DFT results

| Compound | System | Theory | Remark | Closest Fe···Fe contact within the cluster [Å] | Minimum distance to surface Si atoms [Å] | sum of the Bader charges of the cluster atoms [e] | Cluster-projected net spin moment, Hirshfeld scheme [μ_B] | Adhesion energy relative to the free cluster frozen in its supported geometry (positive = bound) [eV] |
|---|---|---|---|---|---|---|---|---|
| Fe_3 adsorbed on bare NiSi(010) in the Pnma setting with b as the shortest cell edge | putative global minimum, including any reaction with the surface | r2SCAN+rVV10 | may include a change of the surface itself; it reacts with the surface, and a lower structure may well be missing; the thin slab distorts; the surface is metastable, as it has a lower form | 2.44 | 2.28 | 0.64 | 7.7 | 12.20 |